Computed values

We ran r²SCAN+rVV10 on NdOs2Ir2B4 [P-4] and found that its current spin polarization (I_maj − I_min)/(I_maj + I_min) is 0.0 %, its vF (rms) is 3.20 10⁵ m/s, its minimum plasma energy ħω_p over all directions is 1.22 eV, its ρ0λ is 29.2 10⁻¹⁶ Ω m², its ρλ figure of merit along the optimum axis is 12.4 10⁻¹⁶ Ω m² and its worst-axis ρλ product is 91.7 10⁻¹⁶ Ω m².
When NaAg5Se [No. 129] is calculated with r²SCAN+rVV10, the current spin polarization (I_maj − I_min)/(I_maj + I_min) is 0.0 %, the vF (rms) is 8.36 10⁵ m/s, the minimum plasma energy ħω_p over all directions is 1.65 eV, the ρ0λ is 26.2 10⁻¹⁶ Ω m², the ρλ figure of merit along the optimum axis is 19.1 10⁻¹⁶ Ω m² and the worst-axis ρλ product is 101.4 10⁻¹⁶ Ω m².
When Ba5TlGe2 [No. 140] is calculated with r2SCAN, the current spin polarization (I_maj − I_min)/(I_maj + I_min) is -9 %, the minimum plasma energy ħω_p over all directions is 0.95 eV, the largest principal plasma frequency is 1.35 eV, the ρ0λ is 91.3 10⁻¹⁶ Ω m², the ρλ figure of merit along the optimum axis is 80.0 10⁻¹⁶ Ω m² and the worst-axis ρλ product is 126.9 10⁻¹⁶ Ω m².
We ran PBE on TaIr [No. 123] and found that its current spin polarization (I_maj − I_min)/(I_maj + I_min) is 0.0 %.
When Rh2PtBe4 [No. 139] is calculated with r²SCAN+rVV10, the current spin polarization (I_maj − I_min)/(I_maj + I_min) is 0.0 %, the vF (rms) is 8.92 10⁵ m/s, the minimum plasma energy ħω_p over all directions is 4.11 eV, the ρ0λ is 11.8 10⁻¹⁶ Ω m², the ρλ figure of merit along the optimum axis is 9.2 10⁻¹⁶ Ω m² and the worst-axis ρλ product is 27.4 10⁻¹⁶ Ω m².
When CaTl2 [No. 194] is calculated with r²SCAN+rVV10, the current spin polarization (I_maj − I_min)/(I_maj + I_min) is 0.0 %, the vF (rms) is 5.83 10⁵ m/s, the minimum plasma energy ħω_p over all directions is 2.43 eV, the ρ0λ is 39.5 10⁻¹⁶ Ω m², the ρλ figure of merit along the optimum axis is 36.3 10⁻¹⁶ Ω m² and the worst-axis ρλ product is 48.0 10⁻¹⁶ Ω m².
We ran PBE on Pa2Ga [No. 140] and found that its current spin polarization (I_maj − I_min)/(I_maj + I_min) is 0.0 %.
When Ca3GeN [Pm-3m] is calculated with r2SCAN, the current spin polarization (I_maj − I_min)/(I_maj + I_min) is -30 %, the minimum plasma energy ħω_p over all directions is 2.92 eV, the largest principal plasma frequency is 2.92 eV, the ρ0λ is 22.0 10⁻¹⁶ Ω m², the ρλ figure of merit along the optimum axis is 22.0 10⁻¹⁶ Ω m² and the worst-axis ρλ product is 22.0 10⁻¹⁶ Ω m².
When NbCrSi [No. 189] is calculated with r2SCAN, the current spin polarization (I_maj − I_min)/(I_maj + I_min) is -16 %, the minimum plasma energy ħω_p over all directions is 1.81 eV, the largest principal plasma frequency is 2.24 eV, the ρ0λ is 30.9 10⁻¹⁶ Ω m², the ρλ figure of merit along the optimum axis is 24.9 10⁻¹⁶ Ω m² and the worst-axis ρλ product is 35.2 10⁻¹⁶ Ω m².
We ran r2SCAN on Cs2Cd6As5 [I4/mmm] and found that its current spin polarization (I_maj − I_min)/(I_maj + I_min) is 0.0 %, its minimum plasma energy ħω_p over all directions is 0.38 eV, its largest principal plasma frequency is 1.96 eV, its ρ0λ is 60.7 10⁻¹⁶ Ω m², its ρλ figure of merit along the optimum axis is 41.6 10⁻¹⁶ Ω m² and its worst-axis ρλ product is 745.2 10⁻¹⁶ Ω m².
When LuNiIrB [No. 153] is calculated with PBE, the current spin polarization (I_maj − I_min)/(I_maj + I_min) is 0.0 %.
When NbPtGe [No. 62] is calculated with PBEsol, the current spin polarization (I_maj − I_min)/(I_maj + I_min) is 0.0 % and the plasma frequency anisotropy ωp,max/ωp,min is 1.11.
We ran r2SCAN on Ta2BSe2 [No. 164] and found that its current spin polarization (I_maj − I_min)/(I_maj + I_min) is 0.0 %, its minimum plasma energy ħω_p over all directions is 0.94 eV, its largest principal plasma frequency is 4.68 eV, its ρ0λ is 19.4 10⁻¹⁶ Ω m², its ρλ figure of merit along the optimum axis is 13.2 10⁻¹⁶ Ω m² and its worst-axis ρλ product is 310.2 10⁻¹⁶ Ω m².
When Mo3B4 [No. 71] is calculated with r2SCAN, the current spin polarization (I_maj − I_min)/(I_maj + I_min) is 0.0 %, the minimum plasma energy ħω_p over all directions is 5.02 eV, the largest principal plasma frequency is 6.65 eV, the ⟨ρλ⟩ is 8.3 10⁻¹⁶ Ω m², the ρλ figure of merit along the optimum axis is 7.0 10⁻¹⁶ Ω m² and the worst-axis ρλ product is 11.0 10⁻¹⁶ Ω m².
When Chevrel-phase lead molybdenum sulfide is calculated with r2SCAN, the current spin polarization (I_maj − I_min)/(I_maj + I_min) is -21 %, the minimum plasma energy ħω_p over all directions is 1.12 eV, the largest principal plasma frequency is 1.41 eV, the ρ0λ is 52.8 10⁻¹⁶ Ω m², the ρλ figure of merit along the optimum axis is 43.2 10⁻¹⁶ Ω m² and the worst-axis ρλ product is 59.4 10⁻¹⁶ Ω m².
When BaGe5 [No. 74] is calculated with r²SCAN+rVV10, the current spin polarization (I_maj − I_min)/(I_maj + I_min) is 0.0 %, the vF (rms) is 9.52 10⁵ m/s, the minimum plasma energy ħω_p over all directions is 1.88 eV, the ρ0λ is 21.2 10⁻¹⁶ Ω m², the ρλ figure of merit along the optimum axis is 8.9 10⁻¹⁶ Ω m² and the worst-axis ρλ product is 98.3 10⁻¹⁶ Ω m².
When MoMnRuRh [No. 99] is calculated with r2SCAN, the current spin polarization (I_maj − I_min)/(I_maj + I_min) is 0.0 %, the minimum plasma energy ħω_p over all directions is 3.91 eV, the largest principal plasma frequency is 5.69 eV, the ρ0λ is 8.5 10⁻¹⁶ Ω m², the ρλ figure of merit along the optimum axis is 7.1 10⁻¹⁶ Ω m² and the worst-axis ρλ product is 14.1 10⁻¹⁶ Ω m².
We ran r2SCAN on Nb3Se4 [P63/m] and found that its current spin polarization (I_maj − I_min)/(I_maj + I_min) is 0.0 %, its minimum plasma energy ħω_p over all directions is 0.54 eV, its largest principal plasma frequency is 2.80 eV, its ρ0λ is 47.0 10⁻¹⁶ Ω m², its ρλ figure of merit along the optimum axis is 17.5 10⁻¹⁶ Ω m² and its worst-axis ρλ product is 295.8 10⁻¹⁶ Ω m².
We ran r2SCAN on CaRhP [No. 62] and found that its current spin polarization (I_maj − I_min)/(I_maj + I_min) is 0.0 %.
We ran r2SCAN on Sc2Ni2In [No. 127] and found that its current spin polarization (I_maj − I_min)/(I_maj + I_min) is 0.0 %, its minimum plasma energy ħω_p over all directions is 2.64 eV, its largest principal plasma frequency is 4.61 eV, its ρ0λ is 18.2 10⁻¹⁶ Ω m², its ρλ figure of merit along the optimum axis is 11.5 10⁻¹⁶ Ω m² and its worst-axis ρλ product is 25.7 10⁻¹⁶ Ω m².
When MgGa2 [No. 194] is calculated with r2SCAN, the current spin polarization (I_maj − I_min)/(I_maj + I_min) is 0.0 %.
When La2SiBr2 [No. 12] is calculated with r²SCAN+rVV10, the current spin polarization (I_maj − I_min)/(I_maj + I_min) is 0.0 %, the vF (rms) is 3.48 10⁵ m/s, the minimum plasma energy ħω_p over all directions is 0.46 eV, the ρ0λ is 55.8 10⁻¹⁶ Ω m², the ρλ figure of merit along the optimum axis is 22.5 10⁻¹⁶ Ω m² and the worst-axis ρλ product is 280.4 10⁻¹⁶ Ω m².
When antiperovskite Sc3AlC is calculated with r2SCAN, the current spin polarization (I_maj − I_min)/(I_maj + I_min) is 0.0 %.
When Ti5Si3 [P63/mcm] is calculated with r2SCAN, the current spin polarization (I_maj − I_min)/(I_maj + I_min) is 0.0 %, the minimum plasma energy ħω_p over all directions is 2.26 eV, the largest principal plasma frequency is 3.13 eV, the ρ0λ is 21.8 10⁻¹⁶ Ω m², the ρλ figure of merit along the optimum axis is 16.0 10⁻¹⁶ Ω m² and the worst-axis ρλ product is 26.7 10⁻¹⁶ Ω m².
When TiP-type zirconium monoarsenide is calculated with r²SCAN+rVV10, the current spin polarization (I_maj − I_min)/(I_maj + I_min) is 0.0 %, the vF (rms) is 4.49 10⁵ m/s, the minimum plasma energy ħω_p over all directions is 2.36 eV, the ρ0λ is 27.3 10⁻¹⁶ Ω m², the ρλ figure of merit along the optimum axis is 23.8 10⁻¹⁶ Ω m² and the worst-axis ρλ product is 38.2 10⁻¹⁶ Ω m².
When niobium ditelluride [No. 227] is calculated with r²SCAN+rVV10, the current spin polarization (I_maj − I_min)/(I_maj + I_min) is 10 %.
We ran r2SCAN on Hf5Si3 [No. 193] and found that its current spin polarization (I_maj − I_min)/(I_maj + I_min) is 0.0 %, its minimum plasma energy ħω_p over all directions is 2.61 eV, its largest principal plasma frequency is 3.65 eV, its ρ0λ is 24.1 10⁻¹⁶ Ω m², its ρλ figure of merit along the optimum axis is 17.1 10⁻¹⁶ Ω m² and its worst-axis ρλ product is 30.4 10⁻¹⁶ Ω m².
When KCu4S3 [No. 63] is calculated with PBE, the current spin polarization (I_maj − I_min)/(I_maj + I_min) is 0.0 % and the ratio of the highest to the intermediate plasma energy ħω_p is 3.7.
When Ba2Ga2I [P63/mmc] is calculated with r²SCAN+rVV10, the current spin polarization (I_maj − I_min)/(I_maj + I_min) is 0.0 %, the vF (rms) is 3.83 10⁵ m/s, the minimum plasma energy ħω_p over all directions is 1.13 eV, the ρ0λ is 46.6 10⁻¹⁶ Ω m², the ρλ figure of merit along the optimum axis is 34.5 10⁻¹⁶ Ω m² and the worst-axis ρλ product is 156.2 10⁻¹⁶ Ω m².
When Cs2Rh2Cd4Br [No. 123] is calculated with r2SCAN, the current spin polarization (I_maj − I_min)/(I_maj + I_min) is 0.0 %, the minimum plasma energy ħω_p over all directions is 0.35 eV, the largest principal plasma frequency is 3.66 eV, the ρ0λ is 30.9 10⁻¹⁶ Ω m², the ρλ figure of merit along the optimum axis is 20.8 10⁻¹⁶ Ω m² and the vF (rms) is 5.19 10⁵ m/s.
When Ti36Al20N21 [P-3m1] is calculated with r2SCAN, the current spin polarization (I_maj − I_min)/(I_maj + I_min) is 0.0 %, the largest principal plasma frequency is 3.61 eV, the ρ0λ is 22.9 10⁻¹⁶ Ω m², the ρλ figure of merit along the optimum axis is 15.5 10⁻¹⁶ Ω m² and the vF (rms) is 3.31 10⁵ m/s.
We ran r²SCAN+rVV10 on Pr4Pt16B3 [No. 25] and found that its current spin polarization (I_maj − I_min)/(I_maj + I_min) is 0.0 %, its vF (rms) is 3.85 10⁵ m/s, its minimum plasma energy ħω_p over all directions is 2.94 eV, its ρ0λ is 21.3 10⁻¹⁶ Ω m², its ρλ figure of merit along the optimum axis is 17.6 10⁻¹⁶ Ω m² and its worst-axis ρλ product is 24.0 10⁻¹⁶ Ω m².